When the (100) facet of ZnTl<sub>2</sub>SiTe<sub>4</sub> [I-42m, tetragonal] (16.7 Å thick film) is calculated with DFT-LDA, the calculated lowest direct bandgap is 0.658 eV. When AuSr<sub>2</sub>N [R-3m, rhombohedral] is calculated with r2SCAN meta-GGA, the calculated lowest direct bandgap is 0.776 eV. We ran HSEsol on lithium metatitanate [C2/c, monoclinic] and found that its calculated lowest direct bandgap is 4.033 eV. When CaKBrI<sub>2</sub> [P2<sub>1</sub>/m, monoclinic] is calculated with HSE03, the calculated lowest direct bandgap is 4.845 eV. When the (100) surface of K2NiF4-type Ca2SiO4 [I4/mmm] (8.9 Å film) is calculated with HSEsol, the calculated lowest direct bandgap is 4.479 eV. We ran r2SCAN meta-GGA on the (110) facet of CuKH<sub>2</sub> [C2/m, monoclinic] (16.6 Å thick film) and found that its calculated lowest direct bandgap is 2.006 eV. When the (11-20) facet of ordered CaCuAs<sub>0.5</sub>Sb<sub>0.5</sub> [P-6m2, hexagonal] (6.4 Å thick film) is calculated with HSEsol, the calculated lowest direct bandgap is 1.004 eV. We ran HSE06@PBE on the (001) surface of scheelite-type BaWO4 [I41/a] (6.3 Å film) and found that its calculated lowest direct bandgap is 6.454 eV. When the (001) facet of α-cristobalite beryllium fluoride [P4<sub>1</sub>2<sub>1</sub>2, tetragonal] (9.9 Å thick film) is calculated with GW (G₀W₀@r2SCAN) (remark: doubtful), the calculated lowest direct bandgap is 12.37 eV. We ran HISS+SOC on a 2D slab of BiSb<sub>3</sub>S<sub>3</sub>Te<sub>3</sub> [Pm, monoclinic] (1 monolayer) and found that its calculated lowest direct bandgap is 1.245 eV. We ran HISS on the (100) facet of Zn<sub>6</sub>S<sub>5</sub>Te [C2, monoclinic] (5.8 Å thick film) and found that its calculated lowest direct bandgap is 3.293 eV. When the (100) facet of ordered HgSe<sub>0.5</sub>Te<sub>0.5</sub> [Pmn2<sub>1</sub>, orthorhombic] (13.4 Å thick film) is calculated with GW (G₀W₀@PBE), the calculated lowest direct bandgap is 0.815 eV. We ran HSE06 hybrid DFT on the (010) facet of BiAlCa<sub>2</sub>O<sub>6</sub> [P2<sub>1</sub>/c, monoclinic] (11.1 Å thick film) and found that its calculated lowest direct bandgap is 2.052 eV. We ran HSE06 hybrid DFT on the (11-20) facet of ordered In<sub>0.75</sub>Al<sub>0.25</sub>As [P3m1, trigonal] (8.4 Å thick film) and found that its calculated lowest direct bandgap is 1.911 eV. When a (100) film of Rb2NiSb2 (about 7 Å thick (on the ordered crystal's own axes), with Bi for the outermost Sb) is calculated with r2SCAN meta-GGA, the calculated lowest direct bandgap is 0.365 eV. We ran HSE06 hybrid DFT on the (001) facet of SnZnCa [Pnma, orthorhombic] (4.0 Å thick film) and found that its calculated lowest direct bandgap is 0.817 eV.